DFT results

TiNbSi4 (space group F222) by DFT-PBEsol → longitudinal speed of sound in a polycrystal 8.325 km/s, transverse speed of sound in a polycrystal 5.134 km/s, elastic Debye temperature 698.0 K
AuCo4Sc (space group F-43m, cubic) by SevenNet-l3i5 (machine-learned potential) → longitudinal speed of sound in a polycrystal 4.510 km/s, transverse speed of sound in a polycrystal 2.173 km/s, elastic Debye temperature 305.9 K
ordered Mg2Sn0.5Ge0.5O4 (space group F-43m, cubic) by rigid-ion Morse (force field) → longitudinal speed of sound in a polycrystal 7.244 km/s, transverse speed of sound in a polycrystal 3.722 km/s, elastic Debye temperature 557.5 K
IrNb6Rh (space group Pm-3, cubic) by DFT-r2SCAN → longitudinal speed of sound in a polycrystal 5.906 km/s, transverse speed of sound in a polycrystal 3.147 km/s, elastic Debye temperature 406.8 K
ordered Sn0.5SiGe1.5N4 (space group Pm, monoclinic) by DFT-PBEsol → longitudinal speed of sound in a polycrystal 7.558 km/s, transverse speed of sound in a polycrystal 3.811 km/s, elastic Debye temperature 550.1 K, hole mass (harmonic mean over directions) 1.422 m_e
Cu3NbNi3Ru3Ta2 (space group P-1, triclinic) by DFT-PBEsol → longitudinal speed of sound in a polycrystal 5.694 km/s, transverse speed of sound in a polycrystal 3.016 km/s, elastic Debye temperature 426.6 K